{"formula": "Zn8SeTe7", "sg": "P3m1", "case": "-3% biaxial strain in the (10-10) plane, other dimensions held", "xc": "Stillinger-Weber (force field)", "energy relative to the unstrained cell [meV/atom]": 22.46, "mean in-plane stress, positive in tension [GPa]": -4.909}
{"formula": "Pt", "sg": "Fm-3m", "case": "+2% uniaxial strain along [001]", "xc": "OFR2", "resistivity times mean free path, ρλ (in the basal plane) [10⁻¹⁶ Ω m²]": 3.517, "resistivity times mean free path, ρλ (along c) [10⁻¹⁶ Ω m²]": 3.596, "energy relative to the unstrained cell [meV/atom]": 2.813, "uniaxial stress, positive in tension [GPa]": 3.092}
{"formula": "PtNi", "sg": "R-3m, #166", "xc": "MACE-MPA-0 (machine-learned potential)", "lowest optical phonon at the zone centre (negative if imaginary) [cm⁻¹]": 118.7}
{"formula": "Hf2GaP", "sg": "Cmcm", "xc": "r2SCAN", "density [g/cm³]": 10.43, "mean distance to the nearest neighbour [Å]": 2.524, "lattice constant a [Å]": 3.820, "lattice constant b [Å]": 20.29, "lattice constant c [Å]": 3.759, "mean distance from the Hf site to its first shell of neighbours [Å]": 2.723}